## amorphous In-Zn-O with In:Zn = 1:2, Zn atom (neighbours O at 1.93, 1.94, 2.01 and 2.05 Å; nearest metal Zn at 2.85 Å; 2.39 Å from the defect) at interstitial H (charge +1; as a hydroxyl; nearest metals Zn at 2.4 Å, Zn at 2.4 Å, Zn at 2.5 Å, Zn at 2.6 Å and In at 2.8 Å)
LAK on r2SCAN geometries results
remark: such values missed their lab check; a learned potential made the glass; the sign means little, as η is near 1
electric quadrupole interaction constant C_Q(⁶⁷Zn): -23.1 MHz
η_Q: 0.95

## amorphous Ga-Zn-O with Ga:Zn = 1:5, Zn atom (bonded to 4 O at 1.94 to 2.01 Å), quenched sample no. 3, free of defects
r2SCAN with semicore states results
remark: such values missed their lab check; a learned potential made the glass
electric quadrupole interaction constant C_Q(⁶⁷Zn): -10.3 MHz

## amorphous Ga-Zn-O with Ga:Zn = 1:1, Zn atom (bonded to 4 O at 1.91 to 2.09 Å), quenched sample no. 5, free of defects
r2SCAN with semicore states results
remark: such values missed their lab check; a learned potential made the glass
electric quadrupole interaction constant C_Q(⁶⁷Zn): 24.0 MHz

## amorphous Ga-Zn-O with Ga:Zn = 1:2, Zn atom (bonded to 4 O; 3.98 Å from the defect) at an O vacancy holding two H (charge +2; as one H on metal and a hydroxyl; the missing O was bonded to 1 Ga and 3 Zn; nearest metals Ga at 1.7 Å, Zn at 2.3 Å, Zn at 2.8 Å, Zn at 3.0 Å and Zn at 3.4 Å)
LAK on r2SCAN geometries results
remark: such values missed their lab check; a learned potential made the glass
electric quadrupole interaction constant C_Q(⁶⁷Zn): -27.2 MHz

## amorphous In-Zn-O with In:Zn = 1:3, Zn atom (bonded to 4 O; 3.15 Å from the defect) at interstitial H (charge -1; as H on metal; nearest metals Zn at 1.6 Å, Zn at 2.4 Å, Zn at 2.4 Å, Zn at 2.7 Å and Zn at 3.2 Å)
LAK on r2SCAN geometries results
remark: such values missed their lab check; a learned potential made the glass; usually not the lowest form at this charge; includes a lasting rearrangement of the glass
electric quadrupole interaction constant C_Q(⁶⁷Zn): 24.0 MHz

## amorphous mixed oxide of indium, gallium and zinc in the atomic proportions 1:3:6, Zn atom (bonded to 4 O; 3.28 Å from the defect) at an O vacancy (charge +2; the missing O was bonded to 2 Ga and 2 Zn; nearest metals Zn at 2.1 Å, Ga at 2.5 Å, Zn at 2.5 Å, Ga at 3.3 Å and Ga at 3.3 Å)
r2SCAN results
remark: such values missed their lab check; a learned potential made the glass; includes a lasting rearrangement of the glass
electric quadrupole interaction constant C_Q(⁶⁷Zn): 25.4 MHz
η_Q: 0.81

## amorphous In-Zn-O with In:Zn = 1:5, Zn atom (bonded to 4 O at 1.93 to 2.03 Å), quenched sample no. 6, free of defects
r2SCAN with semicore states results
remark: such values missed their lab check; a learned potential made the glass
electric quadrupole interaction constant C_Q(⁶⁷Zn): 11.6 MHz

## amorphous In-Ga-Zn oxide (In:Ga:Zn = 5:1:6), Zn atom (bonded to 5 O; 3.48 Å from the defect) at an O vacancy (charge +2; the missing O was bonded to 2 In and 2 Zn; nearest metals Zn at 2.1 Å, In at 2.2 Å, In at 2.3 Å, Zn at 2.4 Å and Zn at 3.2 Å)
LAK on r2SCAN geometries results
remark: such values missed their lab check; a learned potential made the glass
electric quadrupole interaction constant C_Q(⁶⁷Zn): 11.4 MHz

## amorphous mixed oxide of indium, gallium and zinc in the atomic proportions 2:1:3, Zn atom (bonded to 4 O at 1.94 to 2.02 Å), quenched sample no. 3, free of defects
LAK on r2SCAN geometries results
remark: such values missed their lab check; a learned potential made the glass
electric quadrupole interaction constant C_Q(⁶⁷Zn): 21.4 MHz